DFT results

Within MACE-MPA-0 (machine-learned potential), ordered Sn1.5Si1.5Pb (space group P3m1, #156) is found to have a lowest optical phonon at the zone centre (negative if imaginary) of 30.69 cm⁻¹.
Within MACE-MPA-0 (machine-learned potential), Co2Ag3Al2 (space group C2/m) is found to have a lowest optical phonon at the zone centre (negative if imaginary) of 74.80 cm⁻¹.
Within PBEsol, Nb2MoPt (space group P4/mmm) is found to have a lowest optical phonon at the zone centre (negative if imaginary) of 115.7 cm⁻¹.
Within PBEsol, HfFe2 (space group Fd-3m, #227) (constrained to the HfMo2 lattice) is found to have a lowest optical phonon at the zone centre (negative if imaginary) of 79.21 cm⁻¹.
Ti6Cd2C (space group Fm-3m, #225) was studied in MACE-MPA-0 (machine-learned potential), where its lowest optical phonon at the zone centre (negative if imaginary) equals 97.85 cm⁻¹.
Within SevenNet-0 (machine-learned potential), Mo12IrPt3 (space group Fm-3, #202) is found to have a lowest optical phonon at the zone centre (negative if imaginary) of 70.60 cm⁻¹.
Within HSE06, Pd3Si (space group Pm-3m, #221) is found to have a lowest optical phonon at the zone centre (negative if imaginary) of -117.6 cm⁻¹.
Within MACE-MPA-0 (machine-learned potential), WNb2O6 (space group C222, #21) is found to have a lowest optical phonon at the zone centre (negative if imaginary) of 41.38 cm⁻¹.